According to DD-PBE0 on HSE06 geometries, a manganese substitutional on hafnium (Mn$_{Hf}$) in m-hafnium(IV) oxide (charge +1, spin 2, about C1 symmetry, nucleus: O with 3 Hf at 2.05 to 2.14 Å, 5.19 Å from the atom with the most spin) (remark: the ground state is unsure; the sign means little, as η is near 1) has a quadrupole coupling eQVzz/h of ¹⁷O of -0.78 MHz. At the DFT (PBEsol) level, diffusion of the Ni vacancy along the Σ7 (321)[-111] symmetric tilt grain boundary in CsCl-type NiAl (remark: not checked against measurements) shows a migration barrier (along [-111]) of 1.62 eV, a migration barrier (along [1-45]) of 1.62 eV, a migration barrier in the easiest direction minus the bulk's of -1.02 eV and a migration barrier in the easiest direction minus the bulk's, plus the segregation energy of -1.07 eV. At the r2SCAN+rVV10 level, 2-atom Ru cluster on H-passivated Si(111) with one H per surface Si atom (lowest form found, including any reaction with the surface) (remark: it reacts with the surface, and a lower structure may well be missing) shows a shortest Ru-Ru distance within the cluster of 2.73 Å, a shortest distance to a surface H atom of 1.72 Å, a net Hirshfeld spin moment on the cluster of 0.0 μB and an adhesion energy against the free cluster frozen in this shape (positive if bound) of 7.40 eV. At the r2SCAN meta-GGA level, NaAuIn$_{2}$ (space group Cmcm) (r2SCAN structure, axes a < c < b) shows a ballistic conductance per area (across the (111) plane) of 0.435 ×10¹⁵ S/m². At the r2SCAN ΔSCF level, vanadium (V, which isn't a vacancy) on Zr's site in monoclinic ZrO2 (space group P21/c) (charge +1, atom: O with 3 Zr at 2.06 to 2.14 Å, 2.8 Å from the defect) (remark: such values missed their lab check) shows a core-level O 1s binding-energy shift (relative to the same site in the perfect crystal) of -0.41 eV, a core-level O 1s binding-energy shift (relative to the mean over O's sites in the perfect crystal) of -0.19 eV, an initial-state part of the O 1s shift (relative to the same site in the perfect crystal) of -0.38 eV and a final-state (screening) part of the O 1s shift (relative to the same site in the perfect crystal) of -0.03 eV. According to r2SCAN with HSE06 band edges, an interstitial ruthenium atom (Ru$_{i}$) in 3C-gallium monophosphide (remark: a lower state may be missing; such peaks were too low in GaN) has an emission peak if radiative (electron capture at charge +1) of 1.13 eV. According to rev-vdW-DF2, the polar AbA BcB configuration of parallel bilayer MoS$_{2}$ (at +1% biaxial strain, sites lettered from the bottom, anions in capitals) (remark: not checked against measurements) has an electrostatic potential step (vacuum above minus below) of -66.8 mV, an interlayer shear mode of rigid layers of 23.0 cm-1, an interlayer breathing mode of rigid layers of 37.5 cm-1, a splitting of the top two valence bands at K of 72 meV and a mean electrostatic potential at the upper layer's atoms minus the lower's of -64.9 mV. According to r2SCAN+rVV10, wurtzite GaN with Sc on 41.7% of the cation sites, with the dopants filling adjacent basal planes in turn (stress-free, Ga28Sc20N48 cell, uniform polarization reversal through the layered hexagonal structure) (remark: this method missed its lab check; real films switch at far lower fields) has an intrinsic coercive field from the path's steepest slope (forward) of 21.0 MV/cm and an intrinsic coercive field from the path's steepest slope (backward) of 18.1 MV/cm. According to HSE06 ΔSCF on r2SCAN geometries, a Ga atom (with a share of the trapped electrons; neighbours O at 1.86, 1.89 and 1.91 Å; nearest metal Ga at 2.57 Å; 1.57 Å from the defect) at an O vacancy (charge 0; the missing O was bonded to 2 Ga and 1 Zn; nearest metals Ga at 1.4 Å, Ga at 1.6 Å, Zn at 2.2 Å, Ga at 3.3 Å and In at 3.3 Å) in underdense amorphous InGaZnO$_{4}$ of density 5.24 g/cm³ (remark: not checked against measurements; a learned potential made the glass) has a core-level Ga 2p binding-energy shift (relative to its element's mean in the defect-free film) of -0.44 eV. According to HSE06 hybrid DFT, a technetium substitutional on indium (Tc$_{In}$) in c-diindium trioxide (in its lowest form at each charge) (remark: the supercell may bias an open shell's anisotropy; not checked against measurements) has a lowest principal value of the elastic dipole (positive if it expands the crystal) (charge +1, Fermi level at the valence band top) of -5.8 eV, a middle principal value of the elastic dipole (positive if it expands the crystal) (charge +1, Fermi level at the valence band top) of -5.8 eV and a highest principal value of the elastic dipole (positive if it expands the crystal) (charge +1, Fermi level at the valence band top) of -4.3 eV. At the HISS + transition-state theory with a kT/h prefactor level, host O atom near the interface of a-HfO$_{2}$ on a-InGa$_{3}$Zn$_{2}$O$_{8}$ (6.3 Å into the amorphous InGa3Zn2O8 from interface 2, total charge +1, reaction: O-H → H on another O, sought towards the channel's middle) (remark: one path at one site in one model; the products have a lower arrangement; not checked against measurements) shows a log10 of the zero-point-corrected reverse rate per second (at 125 °C) of 0.9 and a log10 of the zero-point-corrected reverse rate per second (at 400 °C) of 6.0. According to B2GP-PLYP-D3(BJ)//ωB97X-D3(BJ), the gas-phase dissociative ionization e⁻ + ScCl2(NEtMe) → ScCl(NEtMe)⁺ + Cl + 2 e⁻ (remark: not checked against measurements) has a thermochemical threshold energy at 0 K of 11.07 eV. At the r2SCAN-D4//rev-vdW-DF2 level, gaseous GaC2H9N2 in the saturated vapor over solid Ga2(C2H7N2)2H4 (C2H7N2 has SMILES CN(C)[NH-]) (molecular crystal, space group Cc, 2 formula units per primitive cell) (remark: the same calculation in rev-vdW-DF2 missed its lab check on differences between like compounds; melting and decomposition are ignored; this method overstates metal-organics' vapor pressures, on average over tenfold) shows a mole fraction (at the temperature where the vapor pressure is 1 Torr) of 4.2e-08. At the r2SCAN on r2SCAN+rVV10 geometries level, one NO molecule in carbon-doped oxide (SiCOH) with one CH3 for every three Si (amorphous Si$_{30}$C$_{10}$O$_{55}$H$_{30}$ model) (at one cell's lowest site, centred 2.87 Å from the nearest atom of the undisturbed glass, closest contact O to H 2.79 Å) (remark: not checked against measurements; the glass is a bond-switching model; the search can miss sites where the gas takes an electron or reacts) shows a solution energy (from the free gas, negative if bound) of -0.11 eV. According to scalar-relativistic MP2, an isolated pair of neutral Mn and Te atoms (lowest electronic state found, relative to the separate atoms) (remark: not checked against measurements) has an interaction energy (1.3 Å apart) of 45.39 eV, an interaction energy (1.5 Å apart) of 19.64 eV, an interaction energy (1.6 Å apart) of 12.28 eV, an interaction energy (1.8 Å apart) of 3.758 eV, an interaction energy (2 Å apart) of -0.011 eV and an interaction energy (2.2 Å apart) of -1.434 eV. At the DFT-LDA level, a parallel bilayer of WS2 midway between AbA BcB and AbA CaC stacking (under a vertical pressure of 1 GPa, sites lettered from the bottom, anions in capitals) (remark: not checked against measurements) shows an energy (enthalpy) relative to AbA BcB stacking of 24.81 meV per unit cell and an interlayer spacing between the facing atomic planes of 2.957 Å.